First-principles data

Task: estimate the r2SCAN result for Ni2P2Se3S3 (P1).
Answer: Weiss temperature θ_W -161 K

Task: estimate the r2SCAN result for La2Fe2Al (P4/mbm).
Answer: mean La Bader volume 23.6 Å^3, mean Fe Bader volume 20.4 Å^3 and mean Al Bader volume 24.1 Å^3

Q: What does r2SCAN give for La3ZnGa (Cmcm)?
A: The La 5d partial density of states at the Fermi level per eV per La atom is 0.74, the La 4f partial density of states at the Fermi level per eV per La atom is 0.11, the Zn 3d partial density of states at the Fermi level per eV per Zn atom is 0.009, the Ga 4s partial density of states at the Fermi level per eV per Ga atom is 0.039 and the Ga 4p partial density of states at the Fermi level per eV per Ga atom is 0.38.

Task: estimate the r2SCAN result for Ta2NbRh (P42/mmc).
Answer: Bader partial charge averaged over Ta sites 0.58 e, Bader partial charge averaged over Nb sites 0.67 e and Bader partial charge averaged over Rh sites -1.82 e

Task: estimate the r2SCAN result for double perovskite barium holmium tantalate.
Answer: Bader partial charge averaged over Ba sites 1.59 e, Bader partial charge averaged over Ho sites 2.17 e, Bader partial charge averaged over Ta sites 3.00 e and Bader partial charge averaged over O sites -1.39 e

Task: estimate the r2SCAN result for Sc6Ag5Ga (Cmmm).
Answer: worst-axis ρ_0λ 16.9 ×10⁻¹⁶ Ω m²

Task: estimate the r²SCAN+rVV10 result for Ba3Fe3Se7 (P63mc).
Answer: magnetic moment per atom 0.00 Bohr magnetons per atom

Q: What does r2SCAN give for Ag5MgS4 (Immm)?
A: The occupation n_4d per Ag atom is 9.8, the mean energy of the filled silver 4d states measured from the Fermi level is -3.89 eV, the occupation n_3p per S atom is 5.0 and the mean energy of the filled sulfur 3p states measured from the Fermi level is -3.10 eV.

Q: What does r2SCAN give for UCoB4 (Pbam)?
A: The bulk modulus K is 216 GPa.

Task: estimate the r²SCAN+rVV10 result for Ba2PtSe (R-3m).
Answer: distance between the nearest barium and platinum atoms 3.21 Å and distance between the nearest barium and selenium atoms 3.27 Å

Q: What does r2SCAN give for BaSr4Ga2 (Cmmm)?
A: The V_zz(Ba) is 5.50 ×10²¹ V/m², the η_Q(Ba) is 0.01, the absolute value of eQV_zz/h at the barium nucleus is 31.4 MHz, the highest pure quadrupole resonance frequency of barium is 15.7 MHz, the V_zz(Ga) is -4.62 ×10²¹ V/m² and the η_Q(Ga) is 0.07.

Task: estimate the r2SCAN result for Mn4AuS8 (F-43m).
Answer: modulus of rigidity 25.6 GPa, tensile modulus 67.9 GPa, Poisson's ratio σ 0.33, mass density 4.54 g/cc, bulk modulus −V(∂P/∂V) 66.0 GPa and universal anisotropy 0.63

Task: estimate the r2SCAN result for La3NiInS7 (P63).
Answer: In 5s-band center vs. VBM (occupied states) -6.42 eV, occupation n_5p per In atom 1.6, occupation n_3p per S atom 4.7 and S 3p-band center vs. VBM (occupied states) -2.04 eV

Task: estimate the r²SCAN+U result for Na2AgCuCl5 (Cmc21).
Answer: plasma energy 0.78 eV, RMS Fermi velocity 1.13 ×10⁵ m/s, electrical resistivity times electron MFP 104 ×10⁻¹⁶ Ω m², lowest plasma frequency ω_p 0.35 eV, plasma frequency along the direction where it is highest 1.09 eV and ρ_0λ along the best axis 65.2 ×10⁻¹⁶ Ω m²

Q: What does r²SCAN+rVV10 give for BiInS2 (R-3m)?
A: The L* value is 81, the a* coordinate in CIELAB color space is -5, the b* value is 1 and the colour coordinate C* (CIELAB) is 5.

Task: estimate the r2SCAN result for Rb2SrV4O12 (P4/nbm).
Answer: formation energy per atom -2.69 eV/atom